Computed values

## Mg2V5O8 (P42/mmc)
r2SCAN+U results
calculated band gap: 0.00 eV

## Li₂Cr₂B₄O₉(OH)₃ (P1)
r2SCANh results
calculated band gap: 1.65 eV

## LiVO₂ (I4₁/amd)
r2SCAN+U results
calculated band gap: 1.31 eV

## LaMgTiN3 (Pnma)
r2SCAN results
calculated band gap: 2.44 eV

## rutile iron dioxide
r2SCANh results
calculated band gap: 2.15 eV

## Si₃As₄ (P4̄3m)
HSE06 results
calculated band gap: 0.93 eV

## LaGa₃O₃ (P2₁/m)
r2SCAN results
calculated band gap: 0.25 eV

## ReRuOsIr (Amm2)
r2SCAN results
calculated band gap: 0.00 eV